Computed values

Task: estimate the r2SCAN+rVV10 result for the (01-18) surface of Sc4TeS2 (R-3m).
Answer: surface formation energy 0.82 J/m²

Task: estimate the r2SCAN+rVV10 result for Rb₂CuBr₅ (211) (I4mm, no. 107) (remark: may be polar).
Answer: surface formation energy 0.25 J/m²

Task: estimate the r2SCAN meta-GGA result for the (001) surface of Co(C6H6O2N4S)2(NO3)2 (P-1).
Answer: surface formation energy 0.06 J/m²

Task: estimate the r2SCAN meta-GGA result for ZrCoP (112) (Pnma, no. 62) (no spin).
Answer: surface formation energy 2.13 J/m²

Task: estimate the r2SCAN meta-GGA result for Zn₂Zr₃O₈ (101̄2) (P6₃mc, no. 186).
Answer: surface formation energy 1.18 J/m²

Task: estimate the r2SCAN meta-GGA result for the (111) surface of Pr2GeAs (Cmcm) (remark: perhaps lowered by a distortion).
Answer: surface formation energy 0.75 J/m²

Task: estimate the r2SCAN meta-GGA result for Tm₆Cu₁₆Al₇ (331) (Fm3̄m, no. 225).
Answer: surface formation energy 1.69 J/m²

Q: What does r2SCAN meta-GGA give for Zr₅Cd₃ (104) (P4/mmm, no. 123)?
A: The surface formation energy is 1.49 J/m².